First-principles data

compound  functional  κ_Eck at 100 °C for the highest-lying TS  κ_Eck at 200 °C for the highest-lying TS  κ_Eck at 300 °C for the highest-lying TS  κ_Eck at 400 °C for the highest-lying TS
gas-phase ligand exchange TiCpCl3 + AlH3 → TiHCl3 + AlH2Cp  ωB97M-V//ωB97X-D3(BJ)  1  1  1  1
gas-phase protolysis Ti(CH3)2Cp2 + HCOOH → Ti(HCOO)(CH3)Cp2 + CH4  ωB97M-V//ωB97X-D3(BJ)  2.2  1.6  1.4  1.3